DFT results

Calculations on AgYBa₂O₃Te in P4/nmm, #129 with DFT (r2SCAN) yield a volume of 21.5 Å3/atom.
Calculations on NdTaO4 in I222 with DFT-PBEsol (remark: 4f levels left out) yield a calculated energy band gap of 4.39 eV.
Calculations on Rh₄Ni₈GeSb₈Te₇ in P3m1, #156 with DFT (r2SCAN) yield a volume of 20.8 Å3/atom.
Calculations on RuAs in Pnma, #62 with hybrid DFT (HSE06) yield an E_form of -0.47 eV per atom.